First-principles data

The band of the O-H stretch of OH bonded to two Zn (one mode per cell) at the reacting site before the step O-H* + SiH3(NiPr2) → O-SiH3* + HNiPr2 on a-InGaZnO₄ surface at a coverage of 6.9 OH/nm² (1.2 nm² cell) was studied in r2SCAN+rVV10 (remark: not checked against measurements; one small patch, and a learned potential made the glass), where its integrated IR absorption intensity per cell, polarised along the surface normal equals 14 km/mol.
Within HSE06, the sulfur–zirconium complex (SN–ZrAl) in wurtzite AlN (P6₃mc) (charge 0, spin 1, about C3v symmetry, nucleus: Al with 4 N at 1.87 to 1.96 Å, 2.76 Å from the atom with the most spin, mean of 3 alike) is found to have a quadrupole coupling constant CQ(²⁷Al) of -4.08 MHz, an EFG asymmetry parameter η of 0.69, a Voronoi spin population of the atom of 0.049 electrons, a p-projected spin magnetization within the atom's PAW sphere of 0.002 electrons and an integrated d spin density inside the atomic PAW sphere of 0.011 electrons.
Within r2SCAN + T-matrix, barium on the zinc site (BaZn) in zincite (OZn) (neutral) (remark: not checked against measurements) is found to have a frequency of the lowest phonon-scattering resonance, sharp or broad, determined from scattering phase shifts of 1.6 THz.
Within r2SCAN, Al₃Ni₂ (P3̄m1) (D513 structure, in tension along [2-1-10], other stresses relaxed) is found to have a small-strain Young's modulus of 238 GPa.
Within RPBE, P substituting for Mo at the coincidence interface of tetragonal MoSi2(110) with Ru(0001) (one solute atom per 1.24 nm², matched at 7:19 surface cells, rotated by 4.2°, Ru strained by 1.6% and 1.3%) (remark: not checked against measurements; an idealized interface, with no sites tried inside the Ru) is found to have a lowest segregation energy, referenced to a substitutional site in bulk MoSi₂ (negative values favour segregation) of -3.17 eV.
Within RPBE on rescaled r2SCAN geometries, an additional Ar atom in a-Ti₃₅Si₂₂N₄₃ (in one cell, at the highest saddle of the easiest endless path, with nearby atoms Ti 2.49, N 2.51, Ti 2.52, N 2.56, Si 2.56, Si 2.63, N 2.68, N 2.68, N 2.78, Ti 3.00 Å away, without zero-point energy) (remark: not checked against measurements; for H in metallic glasses such barriers are mostly above the measured ones; a learned potential made the glass) is found to have an activation energy for argon permeation per atom, relative to the gas of 7.47 eV.
Within harmonic transition-state theory on r2SCAN+rVV10//rev-vdW-DF2, H loss from CH₃OH* to give CH₂OH* and H* on the Si-terminated (210) facet of HfSi (axis convention b < c < a) (remark: the same calculation in rev-vdW-DF2 missed its lab check on barriers) is found to have a log10 k_fwd (s⁻¹) at 200 °C of -1.7, a log10 k_fwd (s⁻¹) at 300 °C of 0.7, a log10 k_fwd (s⁻¹) at 400 °C of 2.4, a 300 °C reverse rate constant per site at unit coverages, log10(k/s⁻¹) of 7.3 and a log10 of the reaction probability per incident gas molecule at 300 °C of -4.7.
Within RPBE on r2SCAN geometries, dissolved Be in Os (P63/mmc) (remark: the same calculation in r2SCAN missed its lab check on differences between solutes) is found to have an equilibrium activation energy for diffusion by the vacancy mechanism, relative to its most stable site of 5.09 eV.
The metal atom (of those within 4 Å) whose 1s level changes most at interstitial H (charge +1) in amorphous In-Ga oxide (In:Ga = 2:1) was studied in HSE06 ΔSCF on r2SCAN geometries (remark: not checked against measurements; a learned potential made the glass; some sites include a lasting rearrangement of the glass), where its Ga 2p ΔBE spread (1σ over the 14 selected sites that are Ga) equals 0.17 eV and its In 3d ΔBE spread (1σ over the 19 selected sites that are In) equals 0.26 eV.
An O atom (bonded to 1 Si at 1.66 Å and 3 Mo at 2.20 to 2.33 Å; 3.7 Å from the defect's centre; 1.7 Å into the amorphous SiO2 from the electrode's outer plane) at interstitial C (0.3 Å outside the electrode's outer plane) in a stack of amorphous SiO₂ capacitor with Mo(110) electrodes and 1.8 excess O atoms per nm² was studied in r2SCAN ΔSCF (remark: atoms' shifts narrowly missed their lab check; one small model of the interface; the stack has a lower, rebuilt form; the oxide's binding energies are probably too high), where its Fermi-level-referenced O 1s binding energy (calibrated with one measured line) equals 531.79 eV.
An O atom (neighbours Zn at 1.95 Å (which has 4 O), Ga at 2.15 Å (5 O), In at 2.18 Å (6 O), In at 2.24 Å (6 O); 3.5 Å from the defect) at an O vacancy (charge 0; the missing O was bonded to 2 Ga and 1 Zn; nearest metals Ga at 1.3 Å, Zn at 1.9 Å, Ga at 2.7 Å, Zn at 2.8 Å and In at 3.4 Å) in amorphous InGaZnO_x (In/Ga/Zn molar ratio 2/1/2) was studied in LAK on r2SCAN geometries (remark: such values missed their lab check; a learned potential made the glass; includes a lasting rearrangement of the glass), where its C_Q (e²qQ/h) of ¹⁷O equals -1.96 MHz and its EFG asymmetry parameter η equals 0.73.
A surface Si atom (bonded to O and 3 N, and to O of the adsorbate; 2.0 Å below the adsorbate-free surface's top heavy atom) beside intact adsorbed butanal on amorphous Si₂N₂O surface with NH₂, OH and NH densities of 1.7, 3.4 and 3.4 nm⁻², respectively (coverage 0.85 per nm²) was studied in PBEsol ΔSCF on r2SCAN+rVV10 geometries (remark: its lab check passed, but had no case like this; one small patch, and a learned potential made the glass; the surface is metastable, as it has a lower form), where its EB(Si 2p3/2) (adsorbate-free surface E_vac = 0, calibrated to one experimental line) equals 107.05 eV and its ΔEB(Si 2p3/2) relative to the substrate line equals 0.59 eV.
Within PBEsol on HSE06 geometries, the zirconium–zirconium complex (ZrSi–ZrSi) in low quartz (O₂Si) (charge +1, spin 1/2, about C1 symmetry, nucleus: O with 2 Zr at 2.10 to 2.17 Å, with the most spin) is found to have a ¹⁷O hyperfine coupling (Axx + Ayy + Azz)/3 of -21.5 MHz, a ¹⁷O anisotropic hfi parameter (A∥ − a)/2 of -105 MHz, a ¹⁷O quadrupole coupling constant of -11.9 MHz and a Voronoi spin population of the atom of 0.735 electrons.
Vacancy-mediated rhenium diffusion in Al₂Pt (Fm3̄m) (on Al's site, paired with a vacancy of Al) was studied in RPBE on r2SCAN geometries (remark: a structure wasn't relaxed in its final electronic state), where its transition-state rhenium magnetic moment equals 0.3 μB.
A complex of scandium on the silicon site and vanadium on the silicon site in 4H-CSi (on the quasi-cubic site of Si and the quasi-cubic site of Si, net spin 0 μB at charge 0 and 1 μB at charge -1, in a metastable form at charge 0) was studied in HSE06 (remark: such energies were too low in their lab check), where its photon energy of vertical emission on electron capture at charge 0, if radiative equals 1.20 eV, its optical ionization energy (vertical) for electron detrapping from charge -1 equals 1.92 eV, its Eem for hole capture at q = -1 (vertical, if radiative) equals 1.22 eV and its Franck-Condon photoionization energy for hole release from charge 0 equals 1.94 eV.
Within r2SCAN on r2SCAN+rVV10 geometries, the reaction Hf-O + HCl → Hf-Cl + H-O of one molecule with one Hf-O bond in vitreous HfAl₂O₅ (at one 2.27 Å bond picked as typical, with the attacked Hf bonded to 7 O, and the leaving O to 3 Al and 1 Hf at angles of 79°, 100° and 125° to the bond) (remark: the same calculation in r2SCAN+rVV10 missed its lab check on reaction energies; a learned potential made the glass; other bonds change too; the search is unsure in glasses with a metal; the molecule falls apart with no barrier) is found to have an energy change on reaction, starting from the free gas and the gas-free glass (negative when favoured) of 1.71 eV.
Within r2SCAN, an O atom (bonded to 2 Ga and 1 Zn; 3.14 Å from the defect) at interstitial H (charge -1; as H on metal; nearest metals Ga at 1.6 Å, Zn at 2.1 Å, Zn at 2.8 Å, Ga at 2.9 Å and Zn at 3.5 Å) in a-GaZnO (Ga:Zn = 2:1) (remark: such values missed their lab check; a learned potential made the glass; usually not the lowest form at this charge; includes a lasting rearrangement of the glass) is found to have a C_Q (e²qQ/h) of ¹⁷O of 5.27 MHz and an EFG asymmetry parameter η of 0.78.
The phosphorus–phosphorus complex (PSi–PSi) in HfO₄Si (I4₁/amd) (charge -1, spin 1/2, about C1 symmetry, nucleus: O with 1 P at 1.72 Å and 2 Hf at 2.11 to 2.12 Å, 1.72 Å from the atom with the most spin, the lower in isotropic coupling's size of 2 such) was studied in HSE06 (remark: this charge is never the stable one), where its p-projected spin magnetization within the atom's PAW sphere equals 0.062 electrons.
Within DD-r2SCAN, the carbon–antimony complex (CSi–SbSi) in Si-I (net spin 0 μB at charge +1 and 1 μB at charge 0) (remark: the pair isn't bound at some charges; from an extrapolated curve; such barriers missed their lab check, and real ones can be far lower) is found to have a height of the crossing point above the initial-state minimum in the configuration coordinate diagram, electron capture at q = +1 of 0.00 eV.
Within G0W0@ωB97X-D3(BJ)//ωB97X-D3(BJ), gaseous Zn(NEtMe) (name: (ethylmethylamido)zinc) (remark: not checked against measurements) is found to have an electron binding energy of occupied level 13, numbered downward from the highest with degenerate levels taken together of 16.8 eV, an electron binding energy of occupied level 14, numbered downward from the highest with degenerate levels taken together of 16.9 eV, an electron binding energy of occupied level 15, numbered downward from the highest with degenerate levels taken together of 19.3 eV, an electron binding energy of occupied level 16, numbered downward from the highest with degenerate levels taken together of 21.2 eV, an electron binding energy of occupied level 17, numbered downward from the highest with degenerate levels taken together of 23.9 eV and an electron binding energy of occupied level 18, numbered downward from the highest with degenerate levels taken together of 26.9 eV.
Within r2SCAN, vacancy-compensated Ba-doped Pca2₁ Hf₀.₅Zr₀.₅O₂, Ba on 3.12% of cation sites and vacancies on 1.56% of O sites (clamped to the polar phase's (001) plane at -1% biaxial strain, in its own lowest orientation, one quasi-random Zr16Hf15BaO63 cell) (remark: not checked against measurements) is found to have a min(apc, bpc, cpc) of 5.004 angstrom, an intermediate pseudocubic lattice parameter of 5.138 angstrom and a longest pseudocubic axis of 5.235 angstrom.
the reaction Rh(EtCp)(chd)* → Rh(cyclo[C(CHCH3)CHCHCHCH])(chd)* + H* on Rh(100) (chd: 1,3-cyclohexadiene) was studied in rev-vdW-DF2 (remark: this method puts whole depositions too far uphill; a bond is so stretched that an adsorbate may be little more than its pieces; an adsorbate's ring lies on the surface, and has nearly left its metal), where its surface reaction energy ΔE, each adsorbate in its own cell equals -3.17 eV.
The recoil ejection of Cl from the surface of initially clean MgO(100) in which O is replaced by 2 Cl, 0.7 per square nanometre (kick along the outward normal to the Cl atom, which has 2 Cl-Mg bonds to the surface and is outermost, 1.41 nm² cell at 0 K) was studied in RPBE on r2SCAN geometries (remark: not checked against measurements), where its frozen-geometry removal energy E_rem of neutral Cl equals 4.93 eV.
Within r2SCAN on HSE06 geometries, Be on B's site next to a vacancy of N in h-BN (P63/mmc) (at the measured lattice, charge -1, spin 1/2, about C2v symmetry, nucleus: Be with 2 N at 1.58 Å, part of the defect, 2.23 Å from the atom with the most spin) (remark: the sign means little, as η is near 1) is found to have a ⁹Be nuclear quadrupolar coupling constant CQ of 1.73 MHz.